First-principles data

Formula	Space group	System	Theory	Result
Zn2TeSe	R3m	-	AMSET without the carriers' screening of phonons (r²SCAN's bands fitted to HSE06's, with spin-orbit coupling)	AMSET-calculated hole mobility μ_h at 900 K 21 cm² V⁻¹ s⁻¹; maximum p-type power factor at 900 K from AMSET 8.4 μW/(cm K²); S (AMSET, p = 10¹⁹ cm⁻³, T = 900 K) 360 μV/K; peak p-type ZT at 900 K with an assumed lattice thermal conductivity 0.50; AMSET hole mobility along the second-best axis at 900 K 29 cm² V⁻¹ s⁻¹; Fröhlich scattering rate for holes in the pristine material at 900 K 164.5 per ps
trigonal Na2PtC2	P-3m1	-	AMSET without the carriers' screening of phonons (r²SCAN's bands fitted to HSE06's, with spin-orbit coupling)	AMSET-calculated hole mobility μ_h at 900 K 11 cm² V⁻¹ s⁻¹; maximum p-type power factor at 900 K from AMSET 42.2 μW/(cm K²); S (AMSET, p = 10¹⁹ cm⁻³, T = 900 K) 269 μV/K; peak p-type ZT at 900 K with an assumed lattice thermal conductivity 1.68; AMSET hole mobility along the second-best axis at 900 K 0.0 cm² V⁻¹ s⁻¹; Fröhlich scattering rate for holes in the pristine material at 900 K 258.2 per ps
RbCaAs	P63/mmc	temperature: 900, bands: hse06, carriers: holes, doping: 19	AMSET without the carriers' screening of phonons (r²SCAN's bands fitted to HSE06's, with spin-orbit coupling)	AMSET-calculated hole mobility μ_h at 900 K 18 cm² V⁻¹ s⁻¹; AMSET hole mobility along the second-best axis at 900 K 10 cm² V⁻¹ s⁻¹; Fröhlich scattering fraction for holes in the impurity-free crystal at 900 K 99 %; Fröhlich scattering rate for holes in the pristine material at 900 K 336.9 per ps; μ_h (p = 10¹⁹ cm⁻³, 900 K, AMSET) 17 cm² V⁻¹ s⁻¹; AMSET electrical conductivity at 900 K for a hole concentration of 10¹⁹ cm⁻³ 27 S/cm
rhombohedral SnSiO3	R-3	-	AMSET without the carriers' screening of phonons (r²SCAN's bands fitted to HSE06's, with spin-orbit coupling)	AMSET-calculated hole mobility μ_h at 900 K 14 cm² V⁻¹ s⁻¹; maximum p-type power factor at 900 K from AMSET 2.8 μW/(cm K²); S (AMSET, p = 10¹⁹ cm⁻³, T = 900 K) 295 μV/K; peak p-type ZT at 900 K with an assumed lattice thermal conductivity 0.21; AMSET hole mobility along the second-best axis at 900 K 15 cm² V⁻¹ s⁻¹; Fröhlich scattering rate for holes in the pristine material at 900 K 268.9 per ps
Ba4TiO6	R-3c	-	AMSET without the carriers' screening of phonons (r²SCAN's bands fitted to HSE06's, with spin-orbit coupling)	AMSET-calculated hole mobility μ_h at 900 K 0.0 cm² V⁻¹ s⁻¹; maximum p-type power factor at 900 K from AMSET 1.0 μW/(cm K²); S (AMSET, p = 10¹⁹ cm⁻³, T = 900 K) 505 μV/K; peak p-type ZT at 900 K with an assumed lattice thermal conductivity 0.08; AMSET hole mobility along the second-best axis at 900 K 0.0 cm² V⁻¹ s⁻¹; Fröhlich scattering rate for holes in the pristine material at 900 K 1182.8 per ps
FeSi4P4	P1	temperature: 900, carriers: holes, doping: 19	AMSET, without screening, in r²SCAN with spin-orbit coupling	AMSET-calculated hole mobility μ_h at 900 K 6 cm² V⁻¹ s⁻¹; S (AMSET, p = 10¹⁹ cm⁻³, T = 900 K) 638 μV/K; maximum p-type power factor at 900 K from AMSET 33.8 μW/(cm K²)
rocksalt MgS	Fm-3m	-	AMSET without the carriers' screening of phonons (r²SCAN's bands fitted to HSE06's, with spin-orbit coupling)	AMSET-calculated hole mobility μ_h at 900 K 2 cm² V⁻¹ s⁻¹; maximum p-type power factor at 900 K from AMSET 13.8 μW/(cm K²); S (AMSET, p = 10¹⁹ cm⁻³, T = 900 K) 576 μV/K; peak p-type ZT at 900 K with an assumed lattice thermal conductivity 0.78; AMSET hole mobility along the second-best axis at 900 K 2 cm² V⁻¹ s⁻¹; Fröhlich scattering rate for holes in the pristine material at 900 K 618.2 per ps
cubic La3Au3Sb4	I-43d	-	AMSET without the carriers' screening of phonons (r²SCAN's bands fitted to HSE06's, with spin-orbit coupling)	AMSET-calculated hole mobility μ_h at 900 K 21 cm² V⁻¹ s⁻¹; maximum p-type power factor at 900 K from AMSET 44.3 μW/(cm K²); S (AMSET, p = 10¹⁹ cm⁻³, T = 900 K) 443 μV/K; peak p-type ZT at 900 K with an assumed lattice thermal conductivity 2.14; AMSET hole mobility along the second-best axis at 900 K 21 cm² V⁻¹ s⁻¹; Fröhlich scattering rate for holes in the pristine material at 900 K 55.2 per ps